Calculated properties

CdO4Zn3 (P3m1) by DFT-r2SCAN => rigidity modulus 31 GPa, modulus of elasticity 87 GPa
Rb6AlSb3 (P21/m), (10-1) surface by r2SCAN+rVV10 => ionization energy 1.92 eV
Al2AuTh (Cmcm), spin-orbit: if heavy by the Boltzmann equation for a metal (r2SCAN, scaled by Ziman's formula, with PBEsol's spin-orbit correction) => phonon contribution to the resistivity at 77 K from Ziman's formula with the r2SCAN functional and any spin-orbit coupling (SOC) correction 13.55 micro-ohm cm
KO7SbZn4 (P63mc), temperature: 300 by Boltzmann equation in the hybrid HSE06 => orientationally averaged κ_ph at room temperature from the BTE with HSE06 force constants 5.77 W/(m K), smallest principal value of the HSE06 BTE lattice thermal conductivity tensor at room temperature 5.40 W/(m K), lattice thermal conductivity anisotropy ratio κ_max/κ_min at room temperature (BTE, HSE06) 1.10, average fractional linewidth Γ/ω at room temperature from the HSE06 phonon BTE 2.03 %, κ_C/(κ_P + κ_C) at room temperature (phonon BTE, HSE06) 6.98 %
scandium oxyorthosilicate (P-1) by DFT-r2SCAN => magnetic moment per atom 0.00 μB per atom
KNa2Sb(110) surface (Fm-3m) by DFT-r2SCAN => γ_surf 0.41 J/m²
Al2CePd5 (I4/mmm) by r2SCAN+rVV10 => E_form -0.88 eV/atom
Zr3CdO (Cmcm) by DFT-r2SCAN => phonon-limited resistivity at room temperature along the most conductive direction (r2SCAN, with any spin-orbit correction) 26.83 micro-ohm cm
magnesium niobate (Pnma) by HSE06, of the electrons alone, at long wavelengths => birefringence 0.236, refr. index 2.168
As2NaTc3 (P6/mmm) by r2SCAN, from the Fermi surface => mean plasma energy ħω_p 3.08 eV
Hf3Lu4O12 (P-1) by DFT-r2SCAN => rigidity modulus 87 GPa, modulus of elasticity 224 GPa
B2Ga2O7Sr (Cmcm) by harmonic phonons in HSE06 (as a correction to r2SCAN's) => average phonon frequency (HSE06) 503 cm⁻¹, vibrational zero-point energy (ZPE) with the HSE06 hybrid functional 93.5 meV/atom, minimum phonon frequency over cell-doubling q-points from HSE06 (negative values denote imaginary frequencies) 38 cm⁻¹, maximum phonon frequency (HSE06) 1468 cm⁻¹, per-axis RMS thermal displacement of O atoms at 0 K from HSE06 0.0595 Å, O mean force constant ⟨F⟩ from HSE06 349 N/m